Calculated properties

[rev-vdW-DF2] reaction Ru(Me-amd)2(CO)* → Ru(Me-amd)(CO)* + Me-amd* on Ru(0001), Me-amd: N,N'-dimethylacetamidinate: Ru-N distance in the transition state (breaking bond) = 3.46 Å, magnitude of the transition state's imaginary frequency (rigid slab) = 45 cm-1, net Bader charge on the adsorbate in the transition state = -0.85 e, zero-point correction to the forward barrier = -0.03 eV
[ωB97X-D3(BJ)] gaseous MoCl4(OH), name: tetrachloro(hydroxo)molybdenum: Hirshfeld charge on the Mo atom = 0.74 e, least positive Hirshfeld charge on one Cl atom = -0.24 e, most positive Hirshfeld charge on one Cl atom = -0.12 e, Hirshfeld charge on the hydroxo ligand = -0.08 e, Hirshfeld spin population on the Mo atom = 0.78, lowest Hirshfeld spin population on one Cl atom = 0.05
[CCSD(T)//ωB97X-D3(BJ)] electron-induced loss of a singly charged fluorine cation from gas-phase BF₃(NH₃) leaving neutral BF₂(NH₃) and 2 free electrons (remark: not checked against measurements): thermochemical threshold energy at 0 K = 24.74 eV
[r2SCAN + Boltzmann transport with a constant mean free path] Nb₅Ga₄ intermetallic (space group P6₃/mcm), after r2SCAN structural relaxation (remark: this method missed its lab check; the mean Hall coefficient's sign depends on the scattering that is assumed; the bands' parts of the mean Hall coefficient nearly cancel, so unequal scattering could change even its sign): ordinary weak-field Hall coefficient at 295 K (negative if electron-like) (field along a) = 5.32 ×10⁻¹⁰ m³/C, ordinary weak-field Hall coefficient at 295 K (negative if electron-like) (field along c) = -7.89 ×10⁻¹⁰ m³/C, ordinary weak-field Hall coefficient at 295 K (negative if electron-like) (averaged over directions) = 0.916 ×10⁻¹⁰ m³/C
[B2GP-PLYP-D3(BJ)//ωB97X-D3(BJ)] gas-phase dissociative electron attachment e⁻ + SiMe(NEt2) → Si(NEt2)⁻ + CH3 (remark: not checked against measurements; a ground state's spin is unsure): thermochemical threshold energy at 0 K = 2.91 eV
[DFT-PBEsol] Co_Al at the Σ3 (112)[11̄0] STGB in CsCl-type RuAl, area per solute atom of 0.87 nm² (remark: not checked against measurements): Rice-Wang change in the work of separation per solute atom (negative if embrittling) (solute left where the cleavage finds it) = 0.44 eV
[DFT-PBEsol] interstitial H at the (211) twin boundary in C11b WSi2, one solute atom per 0.85 nm² (remark: not checked against measurements): Rice-Wang change in the work of separation per solute atom (negative if embrittling) (solute left where the cleavage finds it) = -0.97 eV
[DFT-r2SCAN] Al (space group Fm-3m), free-standing 0.45 nm diameter [100] nanowire, 4 atoms per repeat, 300 K, current along the wire (remark: not checked against measurements; magnetic here, unlike the bulk, perhaps spuriously; another spin state competes; gapped, so only thermal carriers conduct and the value is very unsure): ballistic conductance = 0.137 G₀, ballistic conductance per cross-sectional area = 0.0665 ×10¹⁵ S/m², ratio to the bulk's ballistic conductance per area = 0.0451, ratio to the bulk's conductivity (at the same constant relaxation time) = 0.0145
[ωB97M-V//ωB97X-D3(BJ)] gaseous CF3OCHF (remark: not checked against measurements): adiabatic electron affinity (the anion is rearranged) = 3.30 eV
[r2SCAN+rVV10 with HSE06 band edges] As2Se3 (space group C2/m), interstitial Ru (remark: a lower state may be missing; a further charge may be stable; this method missed its lab check): lowest stable charge = 0.00 e
[rev-vdW-DF2] CHCO(ads) on Pt(111) (remark: this method missed its lab check): formation energy (against CH4(g), H2O(g) and H2(g)) = 2.41 eV
[PBE0-D3(BJ)//ωB97X-D3(BJ)] pre-reaction complex of the gas-phase reaction Si(OCH₃)₃(CH₂CH₂CH₃) + Si(OH)₂(OSiH₃)₂ → Si(OCH₃)₂(CH₂CH₂CH₃)(OSi(OH)(OSiH₃)₂) + CH₃OH, singlet; second reactant: a molecular model of a geminal silanol; surface modeled: silica (remark: not checked against measurements): enthalpy at 298 K relative to the separated reactants = -49.9 kJ/mol
[HSE06-D3//r2SCAN+rVV10] CO adsorbed on Si(100)-(2×1), with one NH2 and one H on each dimer, and every NH2 on the same side of the row, coverage 0.85 per nm², reacted: CH2NO (with NH2 from the surface, on Si) (remark: not checked against measurements; other products may be lower): reactive adsorption energy from the gas (negative if exothermic) = -0.86 eV
[PBEsol (partly with r2SCAN force constants) + T-matrix and Boltzmann transport] 3C-SiC (space group F-43m), Pt on C's site, charge +2, no free-carrier scattering, 1e20 defects/cm³, 300 K, relaxation-time approximation (remark: the same calculation in r2SCAN missed its lab check on dopants that give free carriers; the defect's scattering is probably a little low; from a small supercell, whose images affect the defect strongly): phonon frequency (below which 50% of the heat is carried) = 5.7 THz, phonon mean free path (below which 50% of the heat is carried) = 150 nm
[CCSD(T)//ωB97X-D3(BJ)] gaseous Ga(AsH3), name: (arsine)gallium (remark: not checked against measurements): vertical ionization energy = 5.49 eV, adiabatic ionization energy = 5.39 eV, vertical electron affinity = 0.28 eV, adiabatic electron affinity = 0.41 eV, anion vertical detachment energy = 0.46 eV
[DFT-PBEsol] S substituting for Si at the coincidence interface of tetragonal WSi2(110) with Si-terminated 3C-SiC(111), one solute atom per 0.71 nm², matched at 4:9 surface cells, rotated by 0.2°, SiC strained by -1.7% and -2.5% (remark: the same calculation in r2SCAN missed its lab check; an idealized interface, with no sites tried inside the SiC): Rice-Wang change in the work of separation per solute atom (negative if embrittling) (solute on the WSi2 fracture surface) = -0.04 eV
[DD-RSH-CAM] gallium(III) arsenide, substitutional Rh on the Ga site (Rh_Ga): distance from the Rh atom to its nearest neighbour, As (charge +1) = 2.38 Å, displacement of the Rh atom from the lattice site (charge +1) = 0.01 Å, distance from the Rh atom to its nearest neighbour, As (charge 0) = 2.35 Å, displacement of the Rh atom from the lattice site (charge 0) = 0.26 Å, distance from the Rh atom to its nearest neighbour, As (charge -1) = 2.42 Å, displacement of the Rh atom from the lattice site (charge -1) = 0.06 Å
[ωB97M-V/C-PCM//B3LYP-D4 with no outer waters] the aqueous equilibrium [PdCl3(H2O)]⁻ + Cl⁻ ⇌ [PdCl4]²⁻ + H2O (remark: the same calculation in ωB97M-V/SMD missed its lab check): log10 of the binding constant at 25 °C = 3.9
[B2GP-PLYP-D3(BJ)//ωB97X-D3(BJ)] IrH + O⁻ channel of DEA to gaseous Ir(O)H (remark: not checked against measurements): thermochemical threshold energy at 0 K = 3.47 eV
[harmonic transition-state theory on optB88-vdW//rev-vdW-DF2] the reaction CH3CH* → CH2CH* + H* on Si-terminated TaSi2(10-12) (remark: the same calculation in rev-vdW-DF2 missed its lab check on barriers): log10 of the forward rate constant in s⁻¹ (200 °C) = 5.9, log10 of the forward rate constant in s⁻¹ (300 °C) = 7.1, log10 of the forward rate constant in s⁻¹ (400 °C) = 7.9, log10 of the backward rate constant in s⁻¹ (300 °C, per site at unit coverages) = 7.6
[HSE06 on r2SCAN geometries] amorphous InZnO_x (In/Zn = 1/5), O atom (neighbours Zn at 1.97 Å (which has 4 O), In at 2.13 Å (4 O), Zn at 2.23 Å (5 O), In at 2.23 Å (4 O); 2.23 Å from the defect) at an O vacancy (charge +1; the missing O was bonded to 3 In; nearest metals In at 2.0 Å, In at 2.0 Å, In at 2.2 Å, Zn at 3.2 Å and Zn at 3.2 Å) (remark: not checked against measurements; a learned potential made the glass; it may ionize in a larger cell; this form is never the stable one in HSE06): isotropic ¹⁷O hyperfine coupling = -67.7 MHz, principal ¹⁷O hyperfine value (smallest in size) = -54.4 MHz, principal ¹⁷O hyperfine value (middle in size) = -55.9 MHz, principal ¹⁷O hyperfine value (largest in size) = -92.8 MHz
[r2SCAN (VASP)] aluminium antimonide (space group F4̄3m), arsenic replacing antimony at the intrinsic stacking fault on the (111) plane, defect charge of 0: Bader charge of As (on the site nearest the fault plane) = -2.0 e, shortest As-Al distance (on the site nearest the fault plane) = 2.522 Å, displacement of As off its site (on the site nearest the fault plane) = 0.00 Å, Bader charge of As (far from the fault) = -2.0 e, shortest As-Al distance (far from the fault) = 2.519 Å, displacement of As off its site (far from the fault) = 0.00 Å
[PBE0-D3(BJ)//ωB97X-D3(BJ)] gas-phase dissociative ionization e⁻ + NEtMe2 → CH2NMe2⁺ + CH3 + 2 e⁻, parent molecule: ethyldimethylamine: thermochemical threshold energy at 0 K = 8.91 eV
[r2SCAN+rVV10] Mo(110) + 0.9 F nm⁻² (terrace), etch step *MoF + *F → MoF2(g) (the Mo is an adatom, and takes F from the terrace), surface area of 1.12 nm² per cell (remark: not checked against measurements): reaction energy (to the adsorbed products, before desorption) = 0.42 eV, reaction energy (to the adsorbed product in its lowest form found) = -0.26 eV
[LAK on r2SCAN geometries] amorphous Ga-Zn oxide (Ga:Zn = 1:1), Zn atom (neighbours O at 1.88, 1.98 and 2.01 Å; H at 1.61 Å; nearest metal Zn at 3.15 Å; 1.61 Å from the defect) at an O vacancy holding one H (charge +1; as H on metal; the missing O was bonded to 1 Ga and 3 Zn; nearest metals Zn at 1.7 Å, Zn at 1.8 Å, Zn at 2.6 Å, Ga at 3.2 Å and Ga at 3.2 Å) (remark: such values missed their lab check; a learned potential made the glass; includes a lasting rearrangement of the glass): quadrupole coupling C_Q of ⁶⁷Zn = 23.1 MHz, field-gradient asymmetry η = 0.42
[LAK ΔSCF on r2SCAN geometries] a-InGaZnO₄ obtained at a quenching rate of 270 K ps⁻¹, Ga atom (neighbours O at 1.81, 1.82, 1.84 and 1.93 Å; nearest metal Ga at 2.90 Å; 2.45 Å from the defect) at interstitial H (charge +1; as a hydroxyl; nearest metals Ga at 2.5 Å, Zn at 2.5 Å, Ga at 2.7 Å, Ga at 3.4 Å and In at 3.4 Å) (remark: not checked against measurements; a learned potential made the glass; without the cell's charged background, about 0.2 eV higher per unit of positive charge): core-level Ga 2p binding-energy shift (relative to its element's mean in the defect-free film) = 0.56 eV
[DFT-HSE06] gallium(III) nitride, Fe–vacancy complex (Fe_Ga–V_Ga), charge -2, spin 3, about C1 symmetry, nucleus: Fe with 4 N at 1.84 to 2.00 Å, part of the defect and with the most spin (remark: transition-metal guests' couplings missed their lab check; the orbital term is left out, and may be large): principal ⁵⁷Fe hyperfine value (smallest in size) = -10.6 MHz, principal ⁵⁷Fe hyperfine value (middle in size) = -11.4 MHz, principal ⁵⁷Fe hyperfine value (largest in size) = -12.2 MHz, core-polarization part of the isotropic ⁵⁷Fe hyperfine coupling = -22.3 MHz
[HSE06 + one-dimensional multiphonon theory] corundum (aluminium oxide), substitutional Ir on the Al site (Ir_Al), total magnetization (μB): 1 for q = +1, 0 for q = 0 (remark: such values missed their lab check badly, and real capture can be far faster): direct multiphonon capture cross-section at 300 K (hole capture at charge 0) = 3.2e-19 cm², direct multiphonon capture cross-section at 150 K (hole capture at charge 0) = 3.5e-19 cm², direct multiphonon capture cross-section at 450 K (hole capture at charge 0) = 4.7e-19 cm², direct multiphonon capture coefficient at 300 K (hole capture at charge 0) = 2.6e-12 cm³/s, activation energy of the capture cross-section near 300 K (hole capture at charge 0) = 0.01 eV
[ωB97M-V//ωB97X-D3(BJ)] gas-phase dissociative ionization e⁻ + V(O)Me2 → V(O)Me + CH3⁺ + 2 e⁻ (remark: not checked against measurements): thermochemical threshold energy at 0 K = 12.18 eV
[DFT-r2SCAN] an O vacancy near the interface of amorphous HfO2 on amorphous InGa3Zn2O8, 5.5 Å into the amorphous HfO2 from interface 2, total charge 0, reaction: the O vacancy + H2 → 2 H on its cations (remark: one path at one site in one model; the start was held apart, and is no minimum; the H2 is bound to the site; may include a change elsewhere in the stack; more than one step, with one saddle converged; a lower spin state wasn't relaxed; only H's modes are counted; not checked against measurements): zero-point correction to the forward barrier (with hydrogen) = -0.056 eV, zero-point correction to the forward barrier (with deuterium) = -0.040 eV, zero-point correction to the reverse barrier (with hydrogen) = -0.105 eV, zero-point correction to the reverse barrier (with deuterium) = -0.074 eV, zero-point correction to the reaction energy (with hydrogen) = 0.048 eV, zero-point correction to the reaction energy (with deuterium) = 0.034 eV
[optB88-vdW//r2SCAN+rVV10] amorphous SiO₂ surface bearing 4.1 OH groups per nm², reaction [CH3O3S]* + MoCl5 → Cl* + [CH3O3S]MoCl4 at a full inhibitor layer of methanesulfonic acid (bound by MeSO3H + OH* → CH3SO3* + H2O; 3.4 per nm²), A = 1.45 nm² per cell (remark: not checked against measurements; one patch of a glass that a learned potential made; the slab has a lower form): reaction energy (from the separated reactants to the adsorbed products) = -0.60 eV, reaction energy (from the separated reactants to the separated products) = 0.40 eV
[r2SCAN on HSE06 geometries] monoclinic hafnium dioxide, Mo in an interstitial position (Moᵢ), charge +1, spin 1/2, about C1 symmetry, nucleus: Mo with 6 O at 2.10 to 2.23 Å and 3 Hf at 2.58 to 2.70 Å, part of the defect and with the most spin: net spin on the atom (in its Voronoi cell) = 0.775 electrons